First-principles data

DFT-r2SCAN gives Sc4SiTe3 (space group R-3m) a ΔH_f of -1.18 eV per atom.

DFT-r2SCAN predicts that Hg3BeTe4 (space group P-43m) has a ΔH_f of -0.23 eV per atom.

r²SCAN+rVV10 predicts that Bi2ScS4Br (space group C2/m) has a ΔH_f of -1.08 eV per atom.

r²SCAN+rVV10 gives CuInSeS (space group I212121) a ΔH_f of -0.58 eV per atom.

r²SCAN+rVV10 gives ordered Cd₀.₈Zn₀.₂Se (space group No. 160) a ΔH_f of -0.73 eV per atom.

DFT-r2SCAN gives skutterudite Ir₂Sn₃S₃ a ΔH_f of -0.56 eV per atom.

vdW-DF-cx gives SnSbTe₃ (space group No. 11) a ΔH_f of -0.15 eV per atom.

DFT-HSE06 gives ThTiO4 (space group I41/a) a ΔH_f of -3.60 eV per atom.

DFT-r2SCAN predicts that Ta3NbC (space group C2/m) has a ΔH_f of -0.33 eV per atom.

DFT-HSE06 gives silver rhodanide (space group No. 160) a ΔH_f of 0.22 eV per atom. As measured, AgSCN (thiocyanate, C2/c) has a formation enthalpy of 21 kcal/mol (298 K).

DFT-r2SCAN predicts that NbInS₂ (space group No. 187) has a ΔH_f of -1.04 eV per atom.

DFT-r2SCAN gives PtGe₄ (space group No. 68) a ΔH_f of -0.04 eV per atom.